First-principles data

Within RPBE on rescaled r²SCAN geometries, interstitial carbon (C<sub>i</sub>) diffusion in hexagonal TaN (tantalum nitride) (P-6m2) (in its equilibrium configuration C kicks out a host N atom and occupies its site) (remark: not checked against measurements; a lower path may have been missed) is found to have a 3D migration energy barrier E<sub>m</sub> without zero-point correction of 2.96 eV and a 3D diffusion barrier with r2SCAN zero-point correction of 2.93 eV.
The 90° Shockley partial on (0001) in hexagonal AlN (aluminum nitride) (P6<sub>3</sub>mc) (Burgers vector b = 1/3⟨1-100⟩, dislocation line ∥ ⟨11-20⟩, glide plane (0001), most stable core found, periodic dipole array, core–core distance 14 Å) was studied in DFT-r2SCAN (remark: not checked against measurements), where its shortest Al-N bond length at the N core equals 1.81 angstrom and its maximum Al–N bond length at the N core equals 1.98 angstrom.
One H2O molecule in hydrogenated a-C containing 36 atom % H (C<sub>96</sub>H<sub>54</sub> supercell) (lowest-energy interstitial site of one cell, centre 2.15 Å from the nearest pristine host atom, shortest contact with the host H···C 2.06 Å) was studied in r²SCAN+rVV10 (remark: not checked against measurements; the glass is a bond-switching model; for the intact gas, which may also react with the glass), where its solution energy (relative to the free gas, negative if bound) equals -0.46 eV and its E<sub>sol</sub>(with ZPE) − E<sub>sol</sub>(without ZPE) equals 0.08 eV.
Within HSE06 ΔSCF, an O atom (bonded to 3 Si at 1.74 to 1.80 Å; 0.1 Å from the defect's centre; 3.0 Å into the amorphous Si4O5N2 from the interface) at an N vacancy (charge +1; 3.0 Å into the amorphous Si4O5N2 from the interface) in a stack of Si<sub>4</sub>O<sub>5</sub>N<sub>2</sub>/Si(001) interface (remark: atoms' shifts narrowly missed their lab check; one small model of the interface; atoms move off their sites) is found to have a XPS binding-energy shift of O 1s from the same atom's defect-free value of 3.10 eV.
Within LAK on r²SCAN geometries, an O atom (neighbours Zn at 1.95 Å (which has 4 O), Zn at 1.96 Å (4 O), Zn at 2.05 Å (4 O), In at 2.23 Å (6 O); 2.9 Å from the defect) at an O vacancy (charge +2; the missing O was bonded to 2 In and 2 Zn; nearest metals In at 2.0 Å, Zn at 2.3 Å, Zn at 2.3 Å, In at 3.0 Å and Zn at 3.4 Å) in amorphous In-Ga-Zn-O (In:Ga:Zn = 3:1:1) (remark: such values missed their lab check; a learned potential made the glass; includes a lasting rearrangement of the glass) is found to have an oxygen-17 quadrupolar coupling C_Q of -2.71 MHz and a quadrupolar asymmetry parameter η<sub>Q</sub> of 0.14.
Within PBE0-D3(BJ)//ωB97X-D3(BJ), the gas-phase ligand exchange IrCp(CO)2 + AlH3 → IrH(CO)2 + AlH2Cp (remark: not checked against measurements; one step's saddle wasn't found in DFT) is found to have an enthalpy of the singlet transition state for step 1 of 2 relative to the separated reactants at 298 K of 28.8 kJ mol⁻¹.
Si_Al at the (111) intrinsic stacking fault in cubic AlP (aluminum phosphide) (F-43m) (q = +1) was studied in HSE06 on r²SCAN geometries (VASP) (remark: not checked against measurements; uncertain by about 0.005 eV from the potential step across the fault), where its dopant segregation energy at the site closest to the fault plane, taken from the side of the polar fault with the lower dopant energy, negative values meaning segregation is favored equals 0.056 eV and its minimum segregation energy over sites near the planar fault, for the side of the polar fault on which the defect has the lower energy, negative if bound to the fault equals 0.009 eV.
Within transition-state theory on ωB97M-V//r²SCAN+rVV10, the reaction [C2H5S]* + HfCp(NMe2)3 → NMe2* + [C2H5S]Hf(C5H5)(NMe2)2 (HfCp(NMe2)3 = (cyclopentadienyl)tris(dimethylamido)hafnium) at a full inhibitor layer of ethanethiol (bound by EtSH + OH* → C2H5S* + H2O; 3.3 per nm²), less one molecule per cell, on amorphous HfO<sub>2</sub> surface bearing 6.7 OH groups per nm² (at a gas pressure of 10 Pa, in a 1.19 nm² simulation cell) (remark: not checked against measurements; a lower path may exist; from a constrained structure, not a true saddle; one patch of a glass that a learned potential made; the products lie above the transition state; with estimated vibrations) is found to have an Arrhenius activation energy of the reaction from the adsorbed state at 250 °C of 0.99 eV, a log10 k<sub>fwd</sub> (k<sub>fwd</sub> in s⁻¹, adsorbed reactant) at 250 °C of -1.4, a log10 of the back-reaction rate constant in s⁻¹ at 250 °C of 6.0 and a log10 of the reaction probability at 250 °C of -8.2.
An O atom (bonded to 2 Al at 1.81 Å and 1 W at 2.12 Å; 2.1 Å into the amorphous Al2O3 from the electrode's outer plane) in a stack of a-Al<sub>2</sub>O<sub>3</sub> between tungsten (110) contacts was studied in LAK ΔSCF on r²SCAN geometries (remark: atoms' shifts narrowly missed their lab check; one small model of the interface; the stack has a lower, rebuilt form; the shift's zero is unsure by a few tenths of an eV), where its O 1s core-electron binding energy shift (ΔCEBE), zeroed at the mean for amorphous Al<sub>2</sub>O<sub>3</sub> lying 3 to 5.5 Å from the metal equals -1.63 eV.
Within DFT-PBEsol, Al_Zr-V_Zr pair in orthorhombic Zr-Al compound ZrAl (Cmcm) (remark: the same calculation in r2SCAN missed its lab check on diffusion in compounds; its lowest form is Al vacancy plus 2 × Al on Zr's site) is found to have an E<sub>sp</sub> − E<sub>unrec</sub> (∥ c), saddle point minus unreconstructed defect of 1.46 eV.
Within DFT (LDA), yttrium- and cerium-doped Pca2_1 ZrO<sub>2</sub> with the two dopants on 6.25% and 3.12% of the cation sites respectively and 1.56% of the O sites vacant for charge compensation (zero stress, one Zr<sub>29</sub>Y<sub>2</sub>CeO<sub>63</sub> special quasirandom structure (SQS)) (remark: not checked against measurements) is found to have a mean high-frequency relative permittivity of 5.48.
Within harmonic transition-state theory on RPBE//rev-vdW-DF2, the ligand-dissociation step Rh(cyclo[CH<sub>2</sub>CHCHCHCHCH])* ⟶ Rh* + cyclo[CH<sub>2</sub>CHCHCHCHCH]* at the Rh(111) surface (remark: DFT didn't follow the whole path) is found to have a log10 k<sub>fwd</sub> (s⁻¹) at 200 °C of 5.1, a log10 k<sub>fwd</sub> (s⁻¹) at 300 °C of 6.4, a log10 k<sub>fwd</sub> (s⁻¹) at 400 °C of 7.4 and a base-10 logarithm of the per-site reverse rate constant in s⁻¹ at 300 °C and unit coverages of 7.3.
Within ωB97M-V/SMD//B3LYP-D4, the aqueous cleavage of the Si-H bond of Si(OH)F2-H by water (3 further explicit waters, in pure water, associative path) (remark: this method missed its lab check) is found to have a ΔE<sub>el</sub>(separated reactants → reactant complex) of -29.9 kJ mol⁻¹, an electronic energy ΔE of the first TS (formation of the silicon-oxygen bond) with the isolated reactants as zero of -25.9 kJ mol⁻¹, an electronic energy change on forming the intermediate adduct from the isolated reactants of -34.8 kJ mol⁻¹, an electronic energy of the second transition state relative to the separated reactants (Si-H breaks and 3 H transfers) of 40.9 kJ/mol and an electronic energy ΔE of the product complex referenced to the free reactants of -97.5 kJ mol⁻¹.
Within DFT-r2SCAN, W on Ga's site with added H near the interface of amorphous SiO<sub>2</sub> on amorphous InGaZnO<sub>4</sub> (model 2) (4.0 Å from interface 1 on the amorphous InGaZnO<sub>4</sub> side) (remark: one site in one model; includes a wider rearrangement of the stack; an unsure charge correction; not checked against measurements) is found to have a binding energy E<sub>b</sub> referenced to an isolated H atom, positive for a bound state, for the Fermi level at the valence band maximum of amorphous InGaZnO<sub>4</sub> of 3.90 eV, a dissociation energy for release of a free H atom, E<sub>F</sub> at midgap of a-InGaZnO<sub>4</sub> of 3.15 eV and an energy gain on capture of a free H atom (positive if bound), Fermi level at the a-InGaZnO<sub>4</sub> conduction band minimum of 2.39 eV.
Within DFT-r2SCAN, V<sub>As</sub>-Si<sub>As</sub> in GaAs (gallium arsenide) (q = 0) (remark: such values missed their lab check, which had only other elements; one k-point can split like atoms by about 0.3 eV) is found to have a Ga 2p XPS binding energy shift from the pristine host (initial-state approximation, one atom 4.2 Å away from the defect center) of -0.34 eV.
The ligand transfer F* + Al(CH3)3 → CH3* + AlF(CH3)2, which hands CH3 to a top Ga atom (originally bonded to 3 F and 2 O; already with 2 CH3 in place of as many F; already 2.8 Å from its original site) on fluorinated β-Ga2O3(010), with 11.6 F per nm² (1.37 nm² cell) was studied in rev-vdW-DF2//r²SCAN+rVV10 (remark: not checked against measurements; a surface atom is also pulled from its site; the surface is metastable, as it has a lower form), where its E(adsorbed products) − E(separated reactants) equals -1.24 eV.
Within DD-RSH-CAM, a Ti<sub>Hf</sub> center in monoclinic ordered Hf<sub>0.5</sub>Zr<sub>0.5</sub>O<sub>2</sub> (P2<sub>1</sub>) (chemically ordered alloy) is found to have a shortest Ti–O bond length, q = +2 of 1.84 angstrom, a Δr(Ti) from the lattice site, q = +2 of 0.37 angstrom, a shortest Ti–O bond length, q = 0 of 1.83 angstrom, a Δr(Ti) from the lattice site, q = 0 of 0.18 angstrom, a shortest Ti–O bond length, q = -1 of 2.01 angstrom and a Δr(Ti) from the lattice site, q = -1 of 0.08 angstrom.
HCO adsorbed on CH<sub>2</sub>CHCH<sub>2</sub>-precovered Mo(110) with 2.7 CH<sub>2</sub>CHCH<sub>2</sub> per nm² (A = 1.12 nm²) was studied in r²SCAN+rVV10//rev-vdW-DF2 (remark: the same calculation in rev-vdW-DF2 missed its lab check on clean surfaces), where its formation energy taking CH<sub>4</sub>(g), H<sub>2</sub>O(g) and H<sub>2</sub>(g) as reference states equals 0.25 eV and its adsorption energy difference from the bare surface (positive if weaker) equals 0.00 eV.
FeSi-type RhSn was studied in r²SCAN + Boltzmann transport with electron-phonon scattering (remark: this method missed its lab check), where its electron-phonon resistivity ρ<sub>e</sub>-ph at T = 295 K equals 47.1 μΩ·cm and its electron mean free path λ at 295 K, from the ρλ product and the phonon-limited resistivity equals 9.90 nm.
CHCHCHC* dissociation to CCHCHC* + H* on the NiAl(110) surface exposing both Al and Ni was studied in r²SCAN+rVV10//rev-vdW-DF2 (remark: not checked against measurements), where its reaction energy with each species adsorbed separately equals 0.20 eV.
H<sub>i</sub>-As<sub>Si</sub> in 4H-SiC (4H polytype, charge +1, spin 1/2, on the quasi-cubic site of Si, about Cs symmetry, nucleus: Si with 4 C at 1.87 to 1.88 Å and 1 H at 2.10 Å, 3.23 Å from the atom with the most spin, mean of 2 alike) was studied in DFT-HSE06 (remark: this charge is never the stable one; the isotropic part lacks core polarization), where its ²⁹Si principal hyperfine coupling constant (smallest in magnitude) equals -32.9 MHz, its ²⁹Si A-tensor principal component of second-largest magnitude equals -33.3 MHz and its silicon-29 hyperfine interaction along the principal axis of strongest coupling equals -37.0 MHz.
Within r²SCAN+rVV10, an anatase cell of 16 TiO<sub>2</sub> units with 1 Be and 2 Ta occupying Ti positions (stress-free P1 structure, lowest-energy arrangement identified, parent anatase axes, a ≤ b) (remark: not checked against measurements) is found to have a lattice parameter along the a axis of 3.797 angstrom, a cell length b of 3.797 angstrom, a unit-cell edge length c of 9.518 angstrom, a cell volume per formula unit of 34.31 Å^3 and a maximum lattice angle deviation from 90° of 0.2 degrees.
Within r²SCAN+rVV10, the coincidence interface of IrAl(110) with O-terminated α-quartz SiO2(0001) (lattices matched 10:6 by surface cells, in-plane rotation 0°, SiO<sub>2</sub> lattice strained to fit by 1.4% and -0.6%) (remark: not checked against measurements; an idealized interface; a lower structure may exist; the partner has distorted; the bare oxygen-rich face may have a lower form) is found to have a cleavage work within the IrAl film or substrate, leaving its interfacial layer attached of 4.3 J/m2.
Within LAK on r²SCAN geometries, ZnO (space group P63mc) doped with 2.6×10²¹ cm⁻³ Br (6.25% of the O sublattice) (neutral dopants in a periodic supercell, undoped r2SCAN lattice parameters, without SOC) (remark: not checked against measurements; the Fermi level is uncertain) is found to have an electron Fermi energy referenced to the conduction band edge of 1.661 eV.
Within ωB97M-V//ωB97X-D3(BJ), the gas-phase dissociation TaFCl⁻ → TaCl⁻ + F (remark: not checked against measurements; includes a large, rough spin-orbit shift; a ground state's spin is unsure) is found to have a dissociation energy D_0 of 6.93 eV.
A Ga atom (with a share of the trapped electrons; neighbours O at 1.84, 1.96 and 2.08 Å; nearest metal Zn at 2.41 Å; 2.56 Å from the defect) at interstitial H (charge -1; as a hydroxyl; nearest metals Zn at 2.2 Å, Zn at 2.4 Å, Zn at 2.4 Å, Ga at 2.6 Å and In at 2.9 Å) in amorphous In-Ga-Zn-O (In:Ga:Zn = 1:1:4) was studied in r²SCAN ΔSCF (remark: not checked against measurements; a learned potential made the glass; it may ionize in a larger cell; metals trap two of the electrons, and in HSE06 such forms are almost never as stable as charge +1; without the cell's charged background, about 0.2 eV higher per unit of positive charge), where its Ga 2p BE shift vs. mean Ga BE of the defect-free film equals -0.55 eV.
Within HSE06 on r²SCAN geometries, an O atom (bonded to 2 In, 1 Ga and 1 Zn; 3.20 Å from the defect) at an O vacancy holding two H (charge +2; as one H on metal and a hydroxyl; the missing O was bonded to 1 In, 1 Ga and 2 Zn; nearest metals In at 1.8 Å, Zn at 2.0 Å, Zn at 2.2 Å, Ga at 2.4 Å and Zn at 3.6 Å) in amorphous In-Ga-Zn-O (In:Ga:Zn = 2:1:1) (remark: such values missed their lab check; a learned potential made the glass; the sign means little, as η is near 1) is found to have an oxygen-17 quadrupolar coupling C_Q of 1.37 MHz.
Within r²SCAN+rVV10 on rescaled rev-vdW-DF2 geometries, O in place of one Ti atom 1.3 Å below the Al-terminated Al3Ti(110) surface (O relaxes off the site) (remark: the same calculation in rev-vdW-DF2 missed its lab check on pure metals; metastable, as the impurity lies lower away from the site) is found to have a ΔE for host + H<sub>2</sub>O(g) → host with O replacing one Ti + H<sub>2</sub>(g) + Ti(s) of 0.95 eV and an E<sub>seg</sub> (vs. equivalent site 4.0 Å deep, negative when this site is preferred) of -0.56 eV.
Within a mean-field microkinetic model on optB88-vdW//rev-vdW-DF2 (worse than guessing on published processes), thermal ALD of NiSi2 on Si-terminated NiSi2(111) from Ni(dmap)2, then SiH3N(CH3)2 (doses: 10 Pa for 2 s then 100 Pa for 10 s, with 5 s purges, dmap: 1-dimethylamino-2-propoxide) (remark: this model missed its lab check; growth from the precursor alone may be false; the model has no sink for the precursor's carbon, so any that stays limits growth; saturation is unsure, as dense layers rebuild the surface; no growth of NiSi2, with solid SiO2 favoured; that may be false, as this functional puts deposition too far uphill) is found to have a net growth per cycle (GPC) of Ni at 400 °C of 0.00 atoms/nm² and a net growth per cycle (GPC) of Si at 400 °C of 0.0057 atoms/nm².
Within DFT-PBEsol, the band of the Si-O stretch of OH bonded to Si (mixed with the motion of the slab's own bonds; 3 modes per cell) on amorphous SiO<sub>2</sub> slab bearing 4.1 OH per square nanometer of surface (simulation cell of 1.5 nm²) (remark: not checked against measurements; one small patch, and a learned potential made the glass) is found to have an IR band intensity per simulation cell (electric field along the surface normal) of 64 km/mol.
the dissociative attachment process e + BCl<sub>2</sub>(NCO) → Cl + BCl(NCO)⁻ in the gas phase was studied in r²SCAN-D4//ωB97X-D3(BJ) (remark: not checked against measurements), where its thermochemical reaction threshold ΔE(0 K) equals 3.90 eV.
Zr(NEtMe)4 adsorbed on TiN(111), with a full layer of O in the places of the next N, and H on one O in three (0.62 intact molecules per nm²) was studied in r²SCAN+rVV10 (remark: an idealized termination; at best metastable, as a reacted form is lower in r2SCAN+rVV10), where its total Bader charge summed over the adsorbate atoms, net of nuclear charge equals 0.05 e and its adsorbate-induced work function change equals -0.07 eV.